Computed values

Crystal, Symmetry, System, Functional, Calculated lowest direct bandgap [eV], ΔE vs. the undeformed cell [meV/atom], Mean biaxial stress (tension positive) [GPa]
GeS2, I-42d, +3% biaxial strain in the (001) plane, hybrid DFT (HSE06), 3.861, 2.760, 0.603